Nb$_2$GaC MAX phase (space group P6$_3$/mmc), magnesium on the gallium site (Mg$_{Ga}$), 1 in 8 / PBEsol / substitution energy E$_{sub}$: 1.10 eV
SrCa3Hf4O12 (space group Pm), Sb substituting for Ca (site 2 of 3), 1 in 6 / HSE06 / substitution energy E$_{sub}$: 6.45 eV
monoclinic Y$_4$AgSeS$_2$ (space group P2/m), tellurium on the sulfur site (Te$_{S}$) (site 2 of 2), 1 in 8 / r2SCAN+SOC (remark: doubtful: it includes the strain energy of another functional's geometry) / substitution energy E$_{sub}$: 1.73 eV
rhombohedral W$_2$Fe$_3$Al$_2$ (space group R3m), ruthenium on the iron site (Ru$_{Fe}$) (site 3 of 3), 1 in 12 / r2SCAN / substitution energy E$_{sub}$: -0.47 eV
monoclinic NaVF$_4$ (space group P2$_1$/c), chlorine on the fluorine site (Cl$_{F}$) (site 3 of 4), 1 in 32 / SOGGA (remark: doubtful: it includes the strain energy of another functional's geometry) / substitution energy E$_{sub}$: 2.51 eV
tetragonal SrNi$_4$In$_2$ (space group I4/mcm), tin on the indium site (Sn$_{In}$), 1 in 8 / rev-vdW-DF2 (remark: doubtful: it includes the strain energy of another functional's geometry) / substitution energy E$_{sub}$: -0.02 eV
monoclinic Ga$_4$Al$_2$P$_3$Sb$_3$ (space group Cm), germanium on the aluminum site (Ge$_{Al}$) (next to 2 P and 2 Sb), 1 in 6 / HSE06 (remark: doubtful: it includes the strain energy of another functional's geometry) / substitution energy E$_{sub}$: 1.80 eV
tetragonal BaZnAl$_3$ (space group I4mm), tin on the aluminum site (Sn$_{Al}$) (5-fold site), 1 in 15 / r2SCAN / substitution energy E$_{sub}$: -0.44 eV
rhombohedral Ba$_6$IrPt$_2$ (space group R$\bar{3}$), lanthanum on the barium site (La$_{Ba}$), 1 in 24 / HSE06 / substitution energy E$_{sub}$: -0.53 eV
tetragonal Zr$_2$Si (space group I4/mcm), nickel on the silicon site (Ni$_{Si}$), 1 in 8 / HSE06 / substitution energy E$_{sub}$: 2.41 eV
tetragonal FeGe$_2$ (space group I4/mcm), tin on the germanium site (Sn$_{Ge}$), 1 in 16 / PET-OMat-S (machine-learned potential) / substitution energy E$_{sub}$: 0.39 eV
tetragonal HfNb$_2$Al$_2$ (space group P4/mbm), germanium on the aluminum site (Ge$_{Al}$), 1 in 12 / HSE06 / substitution energy E$_{sub}$: -1.04 eV
orthorhombic Y$_2$Pt$_3$ZnGa$_4$ (space group C222), copper on the platinum site (Cu$_{Pt}$) (4-fold site), 1 in 9 / r2SCAN / substitution energy E$_{sub}$: 1.42 eV
Heusler TaCo$_2$Al, antimony on the cobalt site (Sb$_{Co}$), 1 in 16 / AM05 (remark: doubtful: it includes the strain energy of another functional's geometry) / substitution energy E$_{sub}$: 3.66 eV
cubic Fe$_5$Al$_8$ (space group I$\bar{4}$3m), germanium on the aluminum site (Ge$_{Al}$) (11-fold site), 1 in 16 / PBEsol / substitution energy E$_{sub}$: 0.57 eV
Cs2ZnP2Se6 (space group P-1), As substituting for Se (site 1 of 6), 1 in 24 / PBEsol / substitution energy E$_{sub}$: 1.63 eV
tetragonal AuTlS$_2$ (space group P4/mbm), silicon on the thallium site (Si$_{Tl}$), 1 in 8 / HSE06 (remark: doubtful: it includes the strain energy of another functional's geometry) / substitution energy E$_{sub}$: 3.64 eV
tetragonal PdNiGe (space group P4/nmm), lead on the palladium site (Pb$_{Pd}$), 1 in 8 / HSE06 / substitution energy E$_{sub}$: 3.99 eV
L12 Fe$_3$Ga (space group Pm$\bar{3}$m), silver on the iron site (Ag$_{Fe}$), 1 in 24 / HSE06 (remark: doubtful: the cells may differ in a second way, such as a distortion that only some of them made, so their differences needn't come from the stated change) / substitution energy E$_{sub}$: 0.31 eV
cubic InFeF$_3$ (space group Pm$\bar{3}$m), rhodium on the iron site (Rh$_{Fe}$), 1 in 7 / r2SCAN (remark: doubtful: the cells may differ in a second way, such as a distortion that only some of them made, so their differences needn't come from the stated change) / substitution energy E$_{sub}$: 1.65 eV
Zr2Ta2MoC5 (space group Cm), B substituting for C (next to 6 Ta), 1 in 15 / vdW-DF (remark: doubtful: it includes the strain energy of another functional's geometry) / substitution energy E$_{sub}$: 0.00 eV
NaCl-type MgSe, gold on the magnesium site (Au$_{Mg}$), 1 in 16 / SOGGA / substitution energy E$_{sub}$: 3.69 eV
orthorhombic MnFe$_3$B$_4$ (space group Pmm2), copper on the iron site (Cu$_{Fe}$) (site 3 of 3), 1 in 12 / PBEsol / substitution energy E$_{sub}$: 1.59 eV
W2N3 (space group P63/mmc), S substituting for N (3-fold site), 1 in 24 / r2SCAN (remark: doubtful: it includes the strain energy of another functional's geometry) / substitution energy E$_{sub}$: -1.69 eV